DFT results

formula & symmetry & system & theory & remark & result \\
\hline
VCo2Si3 & R3m, no. 160 & - & vdW-DF2 & doubtful: it includes the strain energy of another functional's geometry & enthalpy of formation -0.19 eV/atom \\
Sn2GeSiP4 & I-4, no. 82 & - & SCAN+rVV10 & - & density of electronic states g(E) within roughly 0.2 eV on either side of the Fermi level 0.143 states/eV per atom \\
C14H4Te12 & P-1, no. 2 & - & r2SCAN+D3(BJ) & - & enthalpy of formation 0.63 eV/atom \\
Ga4Ge4Te3S & Pm & - & rev-vdW-DF2 & doubtful: the gap is so narrow that the bands may be inverted & average electron effective mass 0.11 m_0 \\
MnNiZn6 & I4/mmm, no. 139 & - & DFT (PBEsol) & - & atomic volume 12.8 Å³/atom \\
Pb2Ge3C & Cm, no. 8 & - & AM05 & doubtful: it includes the strain energy of another functional's geometry & enthalpy of formation 0.61 eV/atom \\
BaRuN3 & C2/m, no. 12 & - & PET-OMAD-S (machine-learned potential) & - & enthalpy of formation -0.29 eV/atom \\
Ti6ZnSn & P4/mmm, no. 123 & -0.75% isotropic strain within the (001) plane & DFT (PBEsol) & - & atomic volume 16.3 Å³/atom \\
RuCoNi2Si8 & R-3m, no. 166 & -3% [1-100] uniaxial strain & MACE-MPA-0 (machine-learned potential) & - & total energy per atom referenced to zero strain 3.756 meV per atom; σ_uniaxial (tensile > 0) -2.949 GPa \\
AlB4Sb3As2 & R3m, no. 160 & +0.75% [11-20] uniaxial strain & DFT (PBEsol) & - & lattice constant a 3.597 angstrom; unit-cell parameter c 47.44 angstrom; crystallographic density Dx 5.463 g cm⁻³; average nearest-neighbour interatomic distance 2.206 angstrom; shortest center-to-vertex distance in the As coordination polyhedron 2.062 angstrom; longest center-to-vertex distance in the As coordination polyhedron 2.182 angstrom \\
AgSb2Br12 & P-1, no. 2 & - & r2SCAN+D3(BJ) & - & longest center-to-vertex distance in the Br coordination polyhedron 2.734 angstrom \\
PbZn4S3Se2 & I-4m2, no. 119 & - & DFT (PBEsol) & - & average electron effective mass 0.60 m_0 \\
Co3Ge2S2 & R-3m & +4.5% shear strain between [0001] and [1-100] & MACE-MPA-0 (machine-learned potential) & - & total energy per atom referenced to zero strain 6.288 meV per atom; shear stress σs 3.114 GPa \\
HMnOI & Pmc2_1, no. 26 & -1% isotropic strain within the (010) plane & DFT (PBEsol) & - & average electron effective mass 0.36 m_0 \\
87R-SiC & R3m & -1.5% uniaxial strain along [1-100] & HSE06 hybrid DFT & - & average transverse strain 0.228 % \\
In2AgAu3Sn3 & P3m1, no. 156 & - & DFT (PBEsol) & - & atomic volume 23.1 Å³/atom \\